DFT results

formula & symmetry & system & theory & lowest optical phonon at the zone centre (negative if imaginary) [cm⁻¹] \\
\hline
monoclinic AgAuPbO$_2$ & C2/c & - & MACE-MPA-0 (machine-learned potential) & 28.26 \\
tetragonal UWN$_4$ & P4/mmm & - & DFT (PBEsol) & -476.6 \\
PbSn2S3 & P-3m1 & on the lattice of PbSn2Se3 & vdW-DF2 & -100.9 \\
trigonal Co$_5$Ni$_2$Ge$_4$ & P3m1 & - & MACE-MPA-0 (machine-learned potential) & 69.48 \\
tetragonal FeCoGa & I4mm & - & DFT (PBEsol) & 213.4 \\
hexagonal CsNaPdSi$_2$ & P$\bar{6}$m2 & - & r2SCAN meta-GGA & 36.77 \\
KSnTa2O6 & Fm-3m & - & DFT (PBEsol) & -70.53 \\
Hf4VMoN4 & Cm & - & MACE-MPA-0 (machine-learned potential) & 96.21 \\